Calculated properties

At the scalar-relativistic LDA level, the isolated neutral Sr–Cd diatomic system (lowest electronic state found, classical scattering by the repulsive part of the potential, by centre-of-mass energy) (remark: not checked against measurements) shows an elastic momentum-transfer cross section Q_m at 100 eV of 5.00 Å², an elastic momentum-transfer cross section Q_m at 300 eV of 3.14 Å², an elastic momentum-transfer cross section Q_m at 1000 eV of 1.78 Å² and an elastic momentum-transfer cross section Q_m at 3000 eV of 0.937 Å².

According to scalar-relativistic Hartree-Fock, the isolated neutral Ar–Ge diatomic system (lowest electronic state found, classical scattering by the repulsive part of the potential, by centre-of-mass energy) (remark: not checked against measurements) has an elastic momentum-transfer cross section Q_m at 100 eV of 3.81 Å², an elastic momentum-transfer cross section Q_m at 300 eV of 2.14 Å², an elastic momentum-transfer cross section Q_m at 1000 eV of 1.06 Å² and an elastic momentum-transfer cross section Q_m at 3000 eV of 0.514 Å².

According to scalar-relativistic LDA, the isolated neutral Zr–Tc diatomic system (lowest electronic state found, classical scattering by the repulsive part of the potential, by centre-of-mass energy) (remark: not checked against measurements) has an elastic momentum-transfer cross section Q_m at 100 eV of 4.31 Å², an elastic momentum-transfer cross section Q_m at 300 eV of 2.95 Å², an elastic momentum-transfer cross section Q_m at 1000 eV of 1.71 Å² and an elastic momentum-transfer cross section Q_m at 3000 eV of 0.900 Å².

According to scalar-relativistic Hartree-Fock, an isolated pair of neutral C and Mg atoms (lowest electronic state found, classical scattering by the repulsive part of the potential, by centre-of-mass energy) (remark: not checked against measurements) has an elastic momentum-transfer cross section Q_m at 100 eV of 1.72 Å², an elastic momentum-transfer cross section Q_m at 300 eV of 0.836 Å², an elastic momentum-transfer cross section Q_m at 1000 eV of 0.340 Å² and an elastic momentum-transfer cross section Q_m at 3000 eV of 0.116 Å².

According to scalar-relativistic LDA, an isolated pair of neutral Al and Ir atoms (lowest electronic state found, classical scattering by the repulsive part of the potential, by centre-of-mass energy) (remark: not checked against measurements) has an elastic momentum-transfer cross section Q_m at 100 eV of 3.77 Å², an elastic momentum-transfer cross section Q_m at 300 eV of 2.36 Å², an elastic momentum-transfer cross section Q_m at 1000 eV of 1.24 Å² and an elastic momentum-transfer cross section Q_m at 3000 eV of 0.628 Å².

According to scalar-relativistic CCSD(T), the isolated neutral Ni–W diatomic system (lowest electronic state found, classical scattering by the repulsive part of the potential, by centre-of-mass energy) (remark: not checked against measurements; less sure, as one determinant describes the pair poorly) has an elastic momentum-transfer cross section Q_m at 100 eV of 3.97 Å² and an elastic momentum-transfer cross section Q_m at 300 eV of 2.64 Å².

According to scalar-relativistic ωB97M-V, the isolated neutral Be–Sb diatomic system (lowest electronic state found, classical scattering by the repulsive part of the potential, by centre-of-mass energy) (remark: not checked against measurements) has an elastic momentum-transfer cross section Q_m at 100 eV of 2.53 Å², an elastic momentum-transfer cross section Q_m at 300 eV of 1.37 Å², an elastic momentum-transfer cross section Q_m at 1000 eV of 0.604 Å² and an elastic momentum-transfer cross section Q_m at 3000 eV of 0.248 Å².

At the scalar-relativistic CCSD(T) level, the isolated neutral H–F diatomic system (lowest electronic state found, classical scattering by the repulsive part of the potential, by centre-of-mass energy) (remark: not checked against measurements) shows an elastic momentum-transfer cross section Q_m at 100 eV of 0.362 Å², an elastic momentum-transfer cross section Q_m at 300 eV of 0.156 Å² and an elastic momentum-transfer cross section Q_m at 1000 eV of 0.0423 Å².

At the scalar-relativistic PBE0 level, the isolated neutral C–Ga diatomic system (lowest electronic state found, classical scattering by the repulsive part of the potential, by centre-of-mass energy) (remark: not checked against measurements) shows an elastic momentum-transfer cross section Q_m at 100 eV of 2.11 Å², an elastic momentum-transfer cross section Q_m at 300 eV of 1.15 Å², an elastic momentum-transfer cross section Q_m at 1000 eV of 0.547 Å² and an elastic momentum-transfer cross section Q_m at 3000 eV of 0.226 Å².

At the scalar-relativistic Hartree-Fock level, an isolated pair of neutral Fe and Br atoms (lowest electronic state found, classical scattering by the repulsive part of the potential, by centre-of-mass energy) (remark: not checked against measurements) shows an elastic momentum-transfer cross section Q_m at 100 eV of 3.89 Å², an elastic momentum-transfer cross section Q_m at 300 eV of 2.39 Å², an elastic momentum-transfer cross section Q_m at 1000 eV of 1.27 Å² and an elastic momentum-transfer cross section Q_m at 3000 eV of 0.635 Å².

According to scalar-relativistic r2SCAN, an isolated pair of neutral Nb and W atoms (lowest electronic state found, classical scattering by the repulsive part of the potential, by centre-of-mass energy) (remark: not checked against measurements) has an elastic momentum-transfer cross section Q_m at 100 eV of 4.65 Å², an elastic momentum-transfer cross section Q_m at 300 eV of 3.18 Å², an elastic momentum-transfer cross section Q_m at 1000 eV of 1.89 Å² and an elastic momentum-transfer cross section Q_m at 3000 eV of 1.06 Å².

According to scalar-relativistic MP2, the isolated neutral N–Te diatomic system (lowest electronic state found, classical scattering by the repulsive part of the potential, by centre-of-mass energy) (remark: not checked against measurements) has an elastic momentum-transfer cross section Q_m at 100 eV of 3.10 Å², an elastic momentum-transfer cross section Q_m at 300 eV of 1.79 Å², an elastic momentum-transfer cross section Q_m at 1000 eV of 0.859 Å² and an elastic momentum-transfer cross section Q_m at 3000 eV of 0.380 Å².

At the scalar-relativistic MP2 level, an isolated pair of neutral Ca atoms (lowest electronic state found, classical scattering by the repulsive part of the potential, by centre-of-mass energy) (remark: not checked against measurements; less sure, as one determinant describes the pair poorly) shows an elastic momentum-transfer cross section Q_m at 100 eV of 3.69 Å², an elastic momentum-transfer cross section Q_m at 300 eV of 2.02 Å², an elastic momentum-transfer cross section Q_m at 1000 eV of 0.961 Å² and an elastic momentum-transfer cross section Q_m at 3000 eV of 0.427 Å².

According to scalar-relativistic MP2, an isolated pair of neutral Y and Sn atoms (lowest electronic state found, classical scattering by the repulsive part of the potential, by centre-of-mass energy) (remark: not checked against measurements) has an elastic momentum-transfer cross section Q_m at 100 eV of 5.39 Å², an elastic momentum-transfer cross section Q_m at 300 eV of 3.33 Å², an elastic momentum-transfer cross section Q_m at 1000 eV of 1.85 Å² and an elastic momentum-transfer cross section Q_m at 3000 eV of 0.982 Å².

According to scalar-relativistic r2SCAN, the isolated neutral Si–Se diatomic system (lowest electronic state found, classical scattering by the repulsive part of the potential, by centre-of-mass energy) (remark: not checked against measurements) has an elastic momentum-transfer cross section Q_m at 100 eV of 3.44 Å², an elastic momentum-transfer cross section Q_m at 300 eV of 1.96 Å², an elastic momentum-transfer cross section Q_m at 1000 eV of 0.990 Å² and an elastic momentum-transfer cross section Q_m at 3000 eV of 0.458 Å².

At the scalar-relativistic r2SCAN level, the isolated neutral O–Tl diatomic system (lowest electronic state found, classical scattering by the repulsive part of the potential, by centre-of-mass energy) (remark: not checked against measurements) shows an elastic momentum-transfer cross section Q_m at 100 eV of 3.24 Å², an elastic momentum-transfer cross section Q_m at 300 eV of 1.97 Å², an elastic momentum-transfer cross section Q_m at 1000 eV of 1.01 Å² and an elastic momentum-transfer cross section Q_m at 3000 eV of 0.488 Å².